YSi<sub>2</sub>TaO<sub>8</sub> in #119 by HSE06 -> CBM effective mass 1.94 m0
K<sub>2</sub>LiP in #160 by TASK -> CBM effective mass 0.37 m0
Cs<sub>2</sub>AcLaSe<sub>4</sub> in #10 by TM (remark: doubtful) -> CBM effective mass 0.52 m0
CsGeH<sub>3</sub> in #160 by HLE17 -> CBM effective mass 0.80 m0
KLiCdO<sub>2</sub> in #156 by PBEsol -> CBM effective mass 0.29 m0
Ca6SnSe2S6 in Fm-3m by rev-vdW-DF2 -> CBM effective mass 0.31 m0
ScTaO4 in I-4m2 by PBEsol -> CBM effective mass 0.47 m0
RbLiMg<sub>3</sub>O<sub>4</sub> in #8 by HISS -> CBM effective mass 0.41 m0
BaIn<sub>2</sub>TeSe<sub>3</sub> in #5 by r²SCAN -> CBM effective mass 0.34 m0
SrPdO<sub>3</sub> in #12 by PBEsol (remark: doubtful) -> CBM effective mass 1.33 m0
HfSn<sub>2</sub>S<sub>2</sub>Se<sub>4</sub> in #156 by LDA -> CBM effective mass 0.40 m0
K<sub>2</sub>ThAu<sub>2</sub>Te<sub>4</sub> in #12 by r²SCAN -> CBM effective mass 0.44 m0
Al<sub>4</sub>GeSb<sub>2</sub>Te in #121 by r²SCAN+D3(BJ) (remark: doubtful) -> CBM effective mass 0.27 m0
LiY<sub>2</sub>AuO<sub>2</sub>Te<sub>2</sub> in #115 by revTPSS -> CBM effective mass 0.75 m0
AgRbK<sub>2</sub>OI<sub>2</sub> in #107 by PBEsol -> CBM effective mass 0.37 m0
Cd2HgZnS4 in P-4m2 by PBEsol -> CBM effective mass 0.09 m0
MgPb<sub>2</sub>SSe<sub>2</sub> in #164 by MS2 -> CBM effective mass 0.27 m0
KRhSe<sub>2</sub> in #166 by HSE06 -> CBM effective mass 0.31 m0
Sr<sub>2</sub>CaSSe<sub>2</sub> in #15 by rev-vdW-DF2 (remark: doubtful) -> CBM effective mass 0.40 m0
BaMoSe<sub>4</sub> in #88 by r²SCAN -> CBM effective mass 1.03 m0
Na2Ca2SbBi in P4mm by PBEsol -> CBM effective mass 0.43 m0
ScYAl2N4 in P2/m by mBJ -> CBM effective mass 0.45 m0
YAlWO6 in P312 by r²SCAN -> CBM effective mass 1.21 m0
P4O2S2TeSe in Cm by r²SCAN+D3(BJ) -> CBM effective mass 0.35 m0